Calculated properties

formula & space group & method & result \\
\hline
SrAgP3O9 & P-1 & DFT-r2SCAN & ratio of bulk modulus to shear modulus 2.42; speed of sound (longitudinal) 4.90 km/s; v$_{t}$ 2.53 km/s; Debye sound velocity v$_{D}$ 2.83 km/s; T$_{D}$ 354 K; κ$_{ph}$,min 0.98 W/m-K \\
Nb2Ga3 & Fdd2 & DFT-r2SCAN & Nb-site V$_{zz}$ 2.49 ×10²¹ V/m²; asymmetry parameter of the electric field gradient at Nb 0.64; magnitude of C$_{Q}$(Nb) 19.3 MHz; highest-frequency Nb NQR line 3.10 MHz \\
C$_{14}$H$_{15}$BrO & #4 & r²SCAN+rVV10 & effective mass of holes in the b direction 4.5 m0; a-axis hole effective mass 38 m0 \\
double perovskite WCoBa$_2$O$_6$ & - & r²SCAN+U & bulk modulus 141 GPa \\
YIr4Zn8 & I4/mmm & DFT-r2SCAN & average volume of yttrium atoms by Bader partitioning 15.0 Å3; average volume of iridium atoms by Bader partitioning 20.5 Å3; average volume of zinc atoms by Bader partitioning 13.1 Å3 \\
LaCuSnS$_{3}$ & #62 & DFT-r2SCAN & a-axis electron effective mass 0.25 m0; m$_{e}$*[010] 0.25 m0; effective electron mass in the c direction 31 m0 \\
Rh$_{4}$SnGe$_{3}$ & #6 & DFT-r2SCAN & unscreened Drude plasma energy 4.46 eV; minimum unscreened plasma energy over polarizations 2.53 eV; lowest-energy plasmon 19.03 eV; solar absorptivity of the opaque material 48 %; daylight transmittance of a 10 nm film 25 %; hyperbolic bandwidth 0.11 eV \\
Ag$_{2}$InGaS$_{4}$ & #82 & GW (G0W0@r²SCAN) & spectral weight of the quasiparticle peak at the VBM 0.76; quasiparticle weight at the conduction band minimum 0.80 \\
Y$_{2}$CoNiZn & #44 & DFT-r2SCAN & density of states at the Fermi level 0.55 per eV per atom \\
CaThBr$_{6}$ & #12 & r²SCAN+rVV10 & CBM effective mass 23.00 m0 \\
Pd$_{2}$InGe & #11 & DFT-r2SCAN & single-crystal elastic constant C44 46.5 GPa; single-crystal elastic constant C55 18.0 GPa; single-crystal elastic constant C66 54.6 GPa; single-crystal elastic constant C15 -10.7 GPa; single-crystal elastic constant C25 -14.7 GPa; single-crystal elastic constant C35 0.4 GPa \\
AgMgAsO4 & I-4 & DFT-r2SCAN & minimum As–O interatomic distance 1.69 angstrom; minimum Mg–O interatomic distance 1.95 angstrom; minimum Ag–O interatomic distance 2.40 angstrom \\
Mn$_{2}$PtAl & #119 & DFT-r2SCAN & rigidity modulus 68.3 GPa; elastic modulus (E) 175 GPa; transverse contraction ratio 0.28; volumetric mass density 9.61 g cm⁻³; inverse volume compressibility 135 GPa; elastic anisotropy (universal index) 1.1 \\
Fe$_{3}$Rh$_{3}$Ir$_{2}$ & #47 & DFT-r2SCAN & resistivity × MFP, worst axis 15.7 ×10⁻¹⁶ Ω m² \\
triclinic USe2O7 & P-1 & r²SCAN+rVV10 shifted to the HSE06 gap & energy at which direct absorption first reaches 1 per micrometre 4.33 eV; computed absorption onset relative to the band gap 0.09 eV; energy at which direct absorption first reaches 10 per micrometre 4.55 eV; α$_{direct}$ at λ = 589 nm 0.00 per μm; photovoltaic efficiency limit of a 0.5 μm film from direct optical transitions 0.0 % \\
rhombohedral CsZn2PuBr8 & R-3 & r²SCAN+U & minimum Zn–Br interatomic distance 2.32 angstrom; minimum Pu–Br interatomic distance 2.90 angstrom; minimum Cs–Br interatomic distance 3.97 angstrom \\
Hf$_{2}$Ni$_{2}$Ag & #127 & DFT-r2SCAN & resistivity × MFP, worst axis 16.9 ×10⁻¹⁶ Ω m² \\
Cs3Sn2Br3Cl4 & Immm & r²SCAN+rVV10 & m$_{e}$*[010] 0.071 m0; a-axis electron effective mass 0.98 m0 \\
TaCr$_{2}$Si$_{6}$ & #21 & DFT-r2SCAN & fractional change in magnetic moment per fractional change in volume 6.22; inverse volume compressibility 188 GPa \\
CrVS$_{3}$ & #148 & DFT-r2SCAN & average volume of chromium atoms by Bader partitioning 9.5 Å3; average volume of vanadium atoms by Bader partitioning 9.6 Å3; average volume of sulfur atoms by Bader partitioning 22.0 Å3 \\
Y$_{2}$Ag$_{3}$Zn & #25 & DFT-r2SCAN & Im ε$_{inter}$ at ħω = 3 eV 5.9; Im ε$_{inter}$ at ħω = 5 eV 5.4 \\
Ba$_{2}$CaPd$_{4}$Sb$_{3}$ & #115 & r²SCAN+rVV10 & reflection dip wavelength λ$_{dip}$ 520 nm; reflectance at the dip 33 % \\
Sc$_{4}$Pd$_{2}$ZnGa & #166 & DFT-r2SCAN & magnitude of C$_{Q}$(Zn) 0.813 MHz; highest-frequency Zn NQR line 0.244 MHz; Ga-site V$_{zz}$ 0.11 ×10²¹ V/m²; asymmetry parameter of the electric field gradient at Ga 0.00; magnitude of C$_{Q}$(Ga) 0.442 MHz; highest-frequency Ga NQR line 0.221 MHz \\
Pb2SbBr & R-3m & r²SCAN+rVV10 & electronic density of states N(E$_{F}$) with SO coupling 0.03 per eV per atom \\